We ran GW (G0W0 from LDA) on S (sulfur) in P3121 and found that its calculated band gap is 2.93 eV. Measurements on S (native sulfur, Fddd) find a band gap of 2.6 eV (approximate).